DFT results

Crystal	System	Functional	Remark	Result
germanium dangling bond with three germanium neighbors after fluorine addition, close to the interface of GeO2 with Ge(001)	1.5 Å from interface 2 on the Ge side	HSE06	one site in one model; the site was built around H, so may be tight; a lower structure may be missing; not checked against measurements	energy of the passivation reaction with respect to free F2 molecules, for a Fermi level at the center of the Ge bandgap (negative values exothermic) -3.46 eV; ΔE_rxn for passivation (HF in, 1/2 H2 out, E_F at Ge midgap, neg. = exothermic) -0.56 eV
nitrogen dangling bond with three Ga neighbours plus an added F atom, near the interface of Si3N4 grown on the polar faces of GaN	1.1 Å deep in GaN, interface 2, N-face (000-1) GaN/Si3N4	HISS	one site in one model; the site was built around H, so may be tight; a lower structure may be missing; the passivant doesn't stay bonded at the defect; the defect moves or rebonds away from this site; its depth differs with its charge; not checked against measurements	passivation energy referenced to molecular F2 (negative = exothermic, E_F at mid-gap of GaN) -2.60 eV; passivation energy E_pass (HF in, 1/2 H2 out, negative = exothermic) at midgap Fermi level of GaN 0.44 eV